Calculated properties

Formula; Symmetry; Case; Functional; Calculated lowest direct bandgap [eV]; expt.
wurtzite GaN; P63mc; +1% uniaxial strain along [11-20]; HSE06@PBE; 3.145; unstrained GaN (2H, P63mc): band gap 3.5 eV (2 K, gap at Gamma)
K2TaNbO6; P4/mmm; -; rSCAN; 2.385; -